1. Mo2CrN3 (R32, rhombohedral): PBE (remark: doubtful: it includes the strain energy of another functional's geometry) enthalpy of formation -0.41 eV per atom
2. Cs2BaPbCl6 (P4/mmm, tetragonal), 6 GPa: PBE volume change -17.93 %
3. TaTiC2 (P4/mmm, tetragonal): LDA average DOS within approximately ±0.2 eV of the Fermi level 0.290 states/eV per atom, Fermi velocity averaged over the Fermi surface 6.860 10⁵ m/s
4. Ag3In3N2Bi2 (P4mm, tetragonal): PET-OMat-S (machine-learned potential) frequency of the lowest Γ-point optical mode (negative values denote imaginary frequencies) 16.35 cm-1
5. double perovskite Ba2LuSbO6: MACE-MPA-0 (machine-learned potential) enthalpy of formation -2.87 eV per atom
6. NaO (P4/mmm): AM05 enthalpy of formation -0.68 eV per atom; vs expt.: Na2O2 (P-62m): formation enthalpy -510.9 kJ/mol (298 K)
7. MgPb (Pmma, orthorhombic), biaxially strained by +1.5% in the (001) plane: PBE (remark: without LO-TO splitting) ω_max(Γ) 156 cm-1
8. lead scandium tantalate (Pb2ScTaO6) (P4/mmm, tetragonal): PBE (remark: doubtful) reciprocal of the direction-averaged inverse hole effective mass 0.475 m_0
9. NaCl-type yttrium monoselenide, biaxially strained by -2.4% in the (001) plane: PBEsol average DOS within approximately ±0.2 eV of the Fermi level 0.461 states/eV per atom, Fermi velocity averaged over the Fermi surface 8.768 10⁵ m/s, ΔE vs. the undeformed cell 21.30 meV atom⁻¹, mean in-plane stress σ_∥ (positive = tensile) -6.609 GPa
10. cesium bismuthide (Cs3Bi) (Fm-3m, cubic), 2 GPa: LDA theoretical bandgap 0.78 eV; vs expt.: Cs3Bi (phase not stated) at ambient pressure: band gap 0.5 eV
11. CdSnSi2O7 (C2, monoclinic): PBE0 theoretical bandgap 5.09 eV
12. LuSc2N3 (Immm): LDA (VWN) theoretical bandgap 0.00 eV
13. ScGaO3 (Pnma, orthorhombic): optB88-vdW (remark: doubtful: it includes the strain energy of another functional's geometry) total energy with respect to the C2/m structure -20.77 meV atom⁻¹
14. cesium platinum iodide (Cs2PtI6) (Fm-3m, cubic), biaxially strained by -2.4% in the (001) plane: SevenNet-l3i5+D3(BJ) (machine-learned potential) ΔE vs. the undeformed cell 2.132 meV atom⁻¹, mean in-plane stress σ_∥ (positive = tensile) -0.372 GPa
15. Hf3P2S3 (P-62m), +1.2% uniaxial strain along [11-20]: PBEsol unit-cell edge length a 7.018 Å, lattice constant c 3.492 Å, mass per unit volume 7.668 g/cc, average nearest-neighbour interatomic distance 2.537 Å, d_min(P–first shell) 2.763 Å, longest P bond length in the first coordination shell 2.785 Å
16. WMo3N4 (Cmce, orthorhombic): LDA (VWN) theoretical bandgap 0.00 eV
17. VFeBi (F-43m, cubic): PBE0 theoretical bandgap 2.18 eV
18. AlP2 (P6/mmm, hexagonal): PET-OMAD-S (machine-learned potential) atomic volume 15.5 Å³/atom
19. Sc5InN6 (C2/m): PBEsol reciprocal of the direction-averaged inverse hole effective mass 0.524 m_0, Voigt–Reuss–Hill shear modulus 145.2 GPa, VRH Young's modulus 353.1 GPa, ν_H 0.216, speed of sound (longitudinal, polycrystalline) 8.819 km/s
20. RuFeSi2 (P4/mmm), at 6 GPa: PBE unit-cell edge length a 2.846 Å, lattice constant c 5.663 Å, mass per unit volume 7.714 g/cc, average nearest-neighbour interatomic distance 2.440 Å, avg. NN distance at the Si site (14 neighbors) 2.624 Å
21. Sn3GeO4 (Cm, monoclinic): rev-vdW-DF2 unit-cell edge length a 5.374 Å, unit-cell parameter b 5.368 Å, lattice constant c 9.468 Å, mass per unit volume 5.991 g/cc, average nearest-neighbour interatomic distance 2.147 Å, angle β between the conventional lattice vectors a and c 90.14 degrees
22. α-cristobalite-like carbon dioxide: LDA reciprocal of the direction-averaged inverse hole effective mass 1.403 m_0
23. Lu4Ti3O12 (R-3): PW91 reciprocal of the direction-averaged inverse hole effective mass 0.936 m_0
24. Pt2Bi (P4/nmm, tetragonal), biaxially strained by +0.5% in the (100) plane: PBE average DOS within approximately ±0.2 eV of the Fermi level 0.504 states/eV per atom, ΔE vs. the undeformed cell 0.169 meV atom⁻¹, mean in-plane stress σ_∥ (positive = tensile) 0.224 GPa